Calculated properties

We ran PBEsol on the (11-20) surface of ScGaN2 (space group P3m1) (5.0 Å film) and found that its surface energy σ is 1.58 J/m2.